First-principles data

## melt-quenched amorphous InGaZnO₄ (quench rate 3 K/ps), In atom (with a share of the trapped electrons; neighbours O at 2.07, 2.15, 2.25 and 2.35 Å; nearest metal In at 2.80 Å; 2.66 Å from the defect) at interstitial H (charge -1; as a hydroxyl; nearest metals Ga at 2.4 Å, Ga at 2.5 Å, Zn at 2.5 Å, Ga at 2.6 Å and In at 2.7 Å)
DFT-r2SCAN results
remark: not checked against measurements; a learned potential made the glass; metals trap two of the electrons, and in HSE06 such forms are almost never as stable as charge +1; includes a lasting rearrangement of the glass; without the cell's charged background, about 0.2 eV higher per unit of positive charge; with the core hole its sign may differ
initial-state In 1s binding-energy shift (relative to its element's mean in the defect-free film): 0.23 eV
initial-state In 1s binding-energy shift (relative to the same atom without the defect): 0.35 eV